Simulation summary

compound & symmetry & lab value & theory & remark & result \\
\hline
rutile HfO$_{2}$ & P4$_{2}$/mnm & HfO2 (PbCl2 type, Pnma): bulk modulus = 340 GPa & PBEsol & - & compression modulus 229 GPa \\
Ir4GeSi & P-6m2 & - & MACE-MPA-0 (machine-learned potential) & without LO-TO splitting & highest Γ-point phonon frequency 281 1/cm \\
Co3Bi2Te2 & C2/m & - & WC & - & cell volume per atom 21.4 Å^3/atom \\
tetragonal Zn$_{2}$Ge$_{3}$Cu$_{3}$O$_{8}$ & P4mm & - & LDA & doubtful: it relaxed to a cell whose proportions differ from the given one's by over 8% & calculated band gap E$_{g}$ 0.00 eV \\